## Ra₂AmNbO₆ (space group Fm3̄m)
r2SCAN results
electron band mass: 3.40 mₑ

## InGaThCl₆ (space group P3̄1c)
r2SCAN+rVV10 results
electron band mass: 33.00 mₑ

## KLaPaS₄ (space group Imma)
r2SCAN+rVV10 results
electron band mass: 1.70 mₑ

## GdBiCr₂O₈ (space group Imm2)
r2SCAN+U results
electron band mass: 2.90 mₑ

## KTc₂O₂F₉ (space group P2/c)
r2SCAN+rVV10 results
electron band mass: 13.00 mₑ

## BiCrUO6 (space group P-31c)
r2SCAN+U results
electron band mass: 40.00 mₑ

## Na₂SnH₂F₈ (space group C2/m)
r2SCAN results
electron band mass: 0.73 mₑ

## Na₂VSiO₄(CO₃) (space group P2₁/m)
r2SCAN+U results
electron band mass: 7.50 mₑ

## HoI₂Cl (space group C2/m)
r2SCAN+rVV10 results
electron band mass: 1.40 mₑ

## Ag₂Mo₂O₅(SeO₃)₂ (space group C2/c)
r2SCAN results
electron band mass: 9.10 mₑ

## LiBaSF (space group P4/nmm)
r2SCAN results
electron band mass: 0.80 mₑ

## cobalt disulfide (space group Pnma)
r2SCAN results
electron band mass: 1.30 mₑ

## Ag2PbCuF8 (space group P-1)
r2SCAN results
electron band mass: 2.40 mₑ

## MnICl (space group P2₁/c)
r2SCAN+U+rVV10 results
electron band mass: 1.70 mₑ

## Rb₂VTeSe₂ (space group C2/m)
r2SCAN+rVV10 results
electron band mass: 2.60 mₑ

## Ac₂MgGeO₆ (space group P4/mmm)
r2SCAN results
electron band mass: 0.48 mₑ

## KHgTlTe (space group F4̄3m)
r2SCAN+rVV10 results
electron band mass: 0.35 mₑ

## wendwilsonite (Ca₂Mg(AsO₄)₂·2H₂O)
r2SCAN results
electron band mass: 0.48 mₑ

## LiAuGa₂Se₄ (space group I4̄)
r2SCAN results
electron band mass: 0.15 mₑ

## Ag₂HgSiTe₄ (space group I4̄2m)
r2SCAN+rVV10 results
electron band mass: 0.06 mₑ

## Na₄WO₅ (space group P1̄)
r2SCAN results
electron band mass: 4.50 mₑ

## NdTbCu₂O₂Te₂ (space group P4mm)
r2SCAN results
electron band mass: 1.20 mₑ

## ZnF₂·4H₂O (space group Pca2₁)
r2SCAN+rVV10 results
electron band mass: 0.50 mₑ

## Ag3In(PO4)2 (space group C2/m)
r2SCAN results
electron band mass: 0.45 mₑ

## LuSnSbO₆ (space group P312)
r2SCAN results
electron band mass: 0.36 mₑ

## KGaCl3 (space group P21/c)
r2SCAN+rVV10 results
electron band mass: 3.90 mₑ

## GaAlS3 (space group C2/m)
r2SCAN+rVV10 results
electron band mass: 1.10 mₑ

## Tl2SbBr5 (space group C2)
r2SCAN+rVV10 results
electron band mass: 0.39 mₑ

## neodymium diselenide (space group P2₁/c)
r2SCAN+rVV10 results
electron band mass: 0.37 mₑ

## K₃La₂YSe₆ (space group C2/m)
r2SCAN+rVV10 results
electron band mass: 0.63 mₑ

## RbCuAuBr6 (space group P1)
r2SCAN+rVV10 results
electron band mass: 11.00 mₑ

## CaBeTeO5 (space group C2/c)
r2SCAN results
electron band mass: 0.62 mₑ